Computed values

HISS+SOC run on alpha-antimony telluride (remark: doubtful: the gap is so narrow that the bands may be crossed or inverted) finished: computed energy gap = 0.02 eV; vs experimental value: band gap 0.3 eV (rhombohedral)
r2SCAN run on Bi1 Nb2 Rh2 Sb1 in P-4m2 finished: computed energy gap = 0.00 eV